Crystal	Symmetry	Case	Functional	Density of electronic states g(E) within roughly 0.4 eV on either side of the Fermi level [states/eV per atom]
Al2NiIr2MnTi2	P-4m2, #115	Au dopant on an Ir site (site 1 of 2), 1-in-8 replacement	r2SCAN+SOC	0.370